Formula & Space group & System & Theory & Result \\
\hline
C & Fd-3m & Sb migration by the interstitial mechanism, diamond-cubic, charge 0, unpaired electrons: 1 & DFT-r2SCAN & migration barrier for 3D diffusion 5.75 eV \\
InGaAs$_2$ & - & interstitial Be diffusion, ordered zinc-blende, +2 charge state & RPA+ on r2SCAN's orbitals & migration energy barrier E$_m$ within the (0 0 1) plane 0.96 eV \\